Computed values

Q: What does r2SCAN give for CoNb$_{3}$C$_{4}$ (space group Pm$\bar{3}$m) (remark: doubtful: the cell and its end members may not have kept one structure)?
A: The mixing enthalpy with respect to Fm$\bar{3}$m NbC and Fm$\bar{3}$m CoC is 60.60 meV atom⁻¹.